crystal  case  theory  remark  result
TiN(111), with a full layer of O in the places of the next N, and H on one O in three  reaction O-H* + HfCl4 → O-HfCl3* + HCl at a full inhibitor layer of 3-hexyne (bound by hexyne + H* → C6H11*; 3.1 per nm²), 1.62 nm² cell, gas at 10 Pa  transition-state theory on optB88-vdW//r2SCAN+rVV10  not checked against measurements; from a constrained structure, not a true saddle; the true top may be higher; with estimated vibrations  Arrhenius activation energy of the reaction from the adsorbed state (250 °C) 1.60 eV; log10 of the rate constant of the reaction from the adsorbed state in s⁻¹ (250 °C) -4.5; log10 of the reaction probability per collision (250 °C) -16.7
amorphous HfO2 surface bearing 6.7 OH groups per nm²  reaction O-H* + HfCl4 → O-HfCl3* + HCl at a full inhibitor layer of butyl(dimethylamino)dimethylsilane (bound by SiMe2(nBu)(NMe2) + H* → SiC6H15* + C2H7N; 2.5 per nm²), less one molecule per cell,, A = 1.19 nm², P = 10 Pa  transition-state theory on rev-vdW-DF2//r2SCAN+rVV10  not checked against measurements; one patch of a glass that a learned potential made; with estimated vibrations  Arrhenius activation energy of the reaction from the adsorbed state (250 °C) 0.99 eV; log10 of the rate constant of the reaction from the adsorbed state in s⁻¹ (250 °C) 3.6; log10 of the reverse rate constant in s⁻¹ (250 °C) 10.8; log10 of the reaction probability per collision (250 °C) -0.9
bare Cu(111)  reaction Ru(EtCp)(NC4H4) → C11H12NRu* + H* (by C-H scission; Ru(EtCp)(NC4H4) = (ethylcyclopentadienyl)(pyrrolyl)ruthenium) at a full inhibitor layer of aniline (bound by aniline → C6H6N* + ½ H2; 5.4 per nm²), less one molecule per cell,, 1.48 nm² cell, gas at 10 Pa  transition-state theory on rev-vdW-DF2//r2SCAN+rVV10  not checked against measurements; the top may be a constrained point on the way into the layer; with estimated vibrations  Arrhenius activation energy of the reaction from the adsorbed state (250 °C) 2.32 eV; log10 of the rate constant of the reaction from the adsorbed state in s⁻¹ (250 °C) -8.7; log10 of the reverse rate constant in s⁻¹ (250 °C) 8.2; log10 of the reaction probability per collision (250 °C) -22.6
amorphous SiO2 with 4.1 OH per nm²  reaction C4H7O2* + H2 → nPrCOOH + H* at a full inhibitor layer of butanoic acid (bound by nPrCOOH + OH* → C4H7O2* + H2O; 3.4 per nm²), 1.45 nm² cell, gas at 10 Pa  transition-state theory on HSE06-D3(BJ)//r2SCAN+rVV10  r2SCAN+rVV10 missed its lab check on layers' densities and losses; a lower path may exist; one patch of a glass that a learned potential made; the saddle covers only part of the step; the slab has a lower form  Arrhenius activation energy of the reaction from the adsorbed state (250 °C) 1.52 eV; log10 of the rate constant of the reaction from the adsorbed state in s⁻¹ (250 °C) -4.9; log10 of the reverse rate constant in s⁻¹ (250 °C) 4.4; log10 of the reaction probability per collision (250 °C) -17.3
clean (0001) facet of Co  reaction CoCp(CO)2 → Co(C5H5)(CO)* + CO* (CoCp(CO)2 = dicarbonyl(cyclopentadienyl)cobalt) at a full inhibitor layer of aniline (bound by aniline → C6H6N* + ½ H2; 2.0 per nm²), less one molecule per cell,, A = 1.47 nm², P = 10 Pa  transition-state theory on optB88-vdW//r2SCAN+rVV10  not checked against measurements; from a constrained structure, not a true saddle; with estimated vibrations  Arrhenius activation energy of the reaction from the adsorbed state (250 °C) 0.06 eV; log10 of the rate constant of the reaction from the adsorbed state in s⁻¹ (250 °C) 12.5; log10 of the reverse rate constant in s⁻¹ (250 °C) 5.8; log10 of the reaction probability per collision (250 °C) 0.0
clean (111) facet of Ir  reaction [C4H9S]* + MoO2Cl2 → Cl* + [C4H9S]MoO2Cl at a full inhibitor layer of butanethiol (bound by BuSH → C4H9S* + ½ H2; 5.7 per nm²), A = 1.59 nm², P = 10 Pa  transition-state theory on r2SCAN+rVV10  not checked against measurements; from a constrained structure, not a true saddle; the top may be a constrained point on the way into the layer; with estimated vibrations  Arrhenius activation energy of the reaction from the adsorbed state (400 °C) 2.17 eV; log10 of the prefactor of the reaction from the adsorbed state in s⁻¹ (400 °C) 12.2; log10 of the rate constant of the reaction from the adsorbed state in s⁻¹ (400 °C) -4.1; log10 of the reaction probability per collision (400 °C) -16.8
bare Ru(0001)  reaction MoCl5 → MoCl4* + Cl* at a full inhibitor layer of acetylacetone (enol) (bound by Hacac → C5H7O2* + ½ H2; 2.5 per nm²), 1.57 nm² cell, gas at 10 Pa  transition-state theory on r2SCAN+rVV10  not checked against measurements; from a constrained structure, not a true saddle; the adsorbed precursor is ionized, so this holds only at about one per cell; the inhibitors move aside, over an unknown barrier; the rate leaves out the wait in a deeper state, so may be far too fast; the top may be a constrained point on the way into the layer; with estimated vibrations  Arrhenius activation energy of the reaction from the adsorbed state (400 °C) 0.54 eV; log10 of the prefactor of the reaction from the adsorbed state in s⁻¹ (400 °C) 11.8
clean (110) facet of W  reaction MoF6 → MoF5* + F* at a full inhibitor layer of aniline (bound by aniline → C6H6N* + ½ H2; 2.7 per nm²), A = 1.48 nm², P = 10 Pa  transition-state theory on optB88-vdW//r2SCAN+rVV10  not checked against measurements; from a constrained structure, not a true saddle; with estimated vibrations  Arrhenius activation energy of the reaction from the adsorbed state (400 °C) 0.40 eV; log10 of the rate constant of the reaction from the adsorbed state in s⁻¹ (400 °C) 10.2; log10 of the reverse rate constant in s⁻¹ (400 °C) 9.8; log10 of the forward rate per site in s⁻¹, ignoring the reverse reaction (400 °C) 4.1
amorphous Al2O3 surface bearing 7.2 OH groups per nm²  reaction O-H* + MoO2(acac)2 → O-MoO2(acac)* + Hacac (MoO2(acac)2 = bis(acetylacetonato)dioxomolybdenum) at a full inhibitor layer of bis(dimethylamino)dimethylsilane (bound by SiMe2(NMe2)2 + H* → SiC4H12N* + C2H7N; 1.8 per nm²), A = 1.11 nm², P = 10 Pa  transition-state theory on optB88-vdW//r2SCAN+rVV10  not checked against measurements; a higher saddle may lie on the way; an unconfirmed saddle; crowded by its periodic images; one patch of a glass that a learned potential made; the slab has a lower form; with estimated vibrations  Arrhenius activation energy of the reaction from the adsorbed state (250 °C) 0.80 eV; log10 of the rate constant of the reaction from the adsorbed state in s⁻¹ (250 °C) 2.4
Si0.5Ge0.5(100) whose mixed Si-Ge dimers bear OH on Si and H on Ge, on alternating sides of the row  reaction O-H* + MoCl5 → O-MoCl4* + HCl at a full inhibitor layer of (dimethylamino)trimethylsilane (bound by SiMe3(NMe2) + H* → SiC3H9* + C2H7N; 3.3 per nm²), less one molecule per cell,, A = 1.22 nm², P = 10 Pa  transition-state theory on optB88-vdW//r2SCAN+rVV10  not checked against measurements; an electron may have moved between the precursor and the surface; one random arrangement of the alloy; with estimated vibrations  Arrhenius activation energy of the reaction from the adsorbed state (400 °C) 0.86 eV; log10 of the rate constant of the reaction from the adsorbed state in s⁻¹ (400 °C) 5.2; log10 of the reverse rate constant in s⁻¹ (400 °C) 6.7; log10 of the reaction probability per collision (400 °C) -2.5
bare Mo(110)  reaction MoF6 → MoF5* + F* at a full inhibitor layer of 3-hexyne (bound by hexyne → C6H9* + ½ H2; 3.3 per nm²), 1.54 nm² cell, gas at 10 Pa  transition-state theory on optB88-vdW//r2SCAN+rVV10  not checked against measurements; from a constrained structure, not a true saddle; the adsorbed precursor is ionized, so this holds only at about one per cell; the rate leaves out the wait in a deeper state, so may be far too fast; the top may be a constrained point on the way into the layer; with estimated vibrations  Arrhenius activation energy of the reaction from the adsorbed state (400 °C) 0.96 eV; log10 of the forward rate per site in s⁻¹, ignoring the reverse reaction (400 °C) 3.3
hydroxylated (-111) surface of monoclinic ZrO2, with 4.5 bridging OH groups per nm²  reaction C2H5O* + H2 → EtOH + H* at a full inhibitor layer of ethanol (bound by EtOH + OH* → C2H5O* + H2O; 4.5 per nm²), A = 1.33 nm², P = 10 Pa  transition-state theory on ωB97M-V//r2SCAN+rVV10  r2SCAN+rVV10 missed its lab check on layers' densities and losses  Arrhenius activation energy of the reaction from the adsorbed state (250 °C) 1.52 eV; log10 of the rate constant of the reaction from the adsorbed state in s⁻¹ (250 °C) -3.6; log10 of the reverse rate constant in s⁻¹ (250 °C) 8.2; Arrhenius activation energy of desorption of the gaseous product (250 °C) 1.09 eV; log10 of the rate constant of desorption of the gaseous product in s⁻¹ (250 °C) 6.4; log10 of the reaction probability per collision (250 °C) -18.3
wurtzite CoO(0001) with 5.7 bridging OH per nm² (a model of cobalt's native oxide)  reaction MoCl5 → MoCl4* + Cl* at a full inhibitor layer of butylphosphonic acid (bound by BuPO3H2 → PC4H10O3* + H*; 2.8 per nm²), less one molecule per cell,, 1.40 nm² cell, gas at 10 Pa  transition-state theory on optB88-vdW//r2SCAN+rVV10  not checked against measurements; from a constrained structure, not a true saddle; its electronic state is in doubt; this method nearly closes the oxide's gap; with estimated vibrations  Arrhenius activation energy of the reaction from the adsorbed state (400 °C) 0.15 eV; log10 of the rate constant of the reaction from the adsorbed state in s⁻¹ (400 °C) 12.1; log10 of the forward rate per site in s⁻¹, ignoring the reverse reaction (400 °C) 4.1
unpassivated (111)-oriented CoSi2 with a terminal Si-Co-Si trilayer  reaction MoO2Cl2 → MoO2Cl* + Cl* at a full inhibitor layer of (dimethylamino)trimethylsilane (bound by SiMe3(NMe2) → SiC5H14N* + H*; 2.7 per nm²), A = 1.10 nm², P = 10 Pa  transition-state theory on r2SCAN+rVV10  not checked against measurements; from a constrained structure, not a true saddle; the inhibitors move aside, over an unknown barrier; the top may be a constrained point on the way into the layer; with estimated vibrations  Arrhenius activation energy of the reaction from the adsorbed state (400 °C) 0.36 eV; log10 of the prefactor of the reaction from the adsorbed state in s⁻¹ (400 °C) 10.7; log10 of the rate constant of the reaction from the adsorbed state in s⁻¹ (400 °C) 8.1; log10 of the reverse rate constant in s⁻¹ (400 °C) 0.6; log10 of the forward rate per site in s⁻¹, ignoring the reverse reaction (400 °C) -1.7
disordered RuO2 layer on Ru(0001), with 3.8 OH per nm² (a model of ruthenium's native oxide)  reaction HfCl4 → HfCl3* + Cl* at a full inhibitor layer of 3-hexyne (bound by hexyne → C6H10*; 0.6 per nm²), 1.57 nm² cell, gas at 10 Pa  transition-state theory on optB88-vdW//r2SCAN+rVV10  not checked against measurements; its electronic state is in doubt; one patch of a glass that a learned potential made; with estimated vibrations  Arrhenius activation energy of the reaction from the adsorbed state (250 °C) 0.35 eV; log10 of the rate constant of the reaction from the adsorbed state in s⁻¹ (250 °C) 9.8; log10 of the reverse rate constant in s⁻¹ (250 °C) 12.6; log10 of the forward rate per site in s⁻¹, ignoring the reverse reaction (250 °C) 4.1
NH2/OH/NH-terminated amorphous Si2N2O (1.7, 3.4 and 3.4 groups/nm², respectively)  reaction O-H* + Ru(EtCp)2 → O-Ru(EtCp)* + EtCpH (Ru(EtCp)2 = bis(ethylcyclopentadienyl)ruthenium) at a full inhibitor layer of (dimethylamino)trimethylsilane (bound by SiMe3(NMe2) + H* → SiC3H9* + C2H7N; 2.5 per nm²), less one molecule per cell,, A = 1.18 nm², P = 10 Pa  transition-state theory on optB88-vdW//r2SCAN+rVV10  not checked against measurements; its edge-sharing tetrahedra may be unusually reactive; one patch of a glass that a learned potential made; the slab has a lower form; with estimated vibrations  Arrhenius activation energy of the reaction from the adsorbed state (250 °C) 2.48 eV; log10 of the rate constant of the reaction from the adsorbed state in s⁻¹ (250 °C) -11.1; log10 of the reverse rate constant in s⁻¹ (250 °C) 8.9; log10 of the reaction probability per collision (250 °C) -21.0
Cu2O(100) with 5.6 bridging OH per nm² (a model of copper's native oxide), carrying the product of O-H* + Mo(NtBu)2(NMe2)2 → O-Mo(NtBu)2(NMe2)* + HNMe2  reaction Mo(NtBu)2(NMe2)* + H2 → MoH(NtBu)2* + HNMe2, 1.43 nm² cell, gas at 10 Pa  transition-state theory on optB88-vdW//r2SCAN+rVV10  not checked against measurements; a higher saddle may lie on the way; an approximate top, which may be no true saddle  Arrhenius activation energy of the reaction from the adsorbed state (250 °C) 0.92 eV; log10 of the rate constant of the reaction from the adsorbed state in s⁻¹ (250 °C) 1.6; log10 of the reverse rate constant in s⁻¹ (250 °C) 7.0; log10 of the reaction probability per collision (250 °C) -11.3